1. ordered CdS0.75Se0.25 [No. 25]: PBEsol lowest q = 0 optical phonon frequency ν_opt (minus sign if imaginary) 40.62 1/cm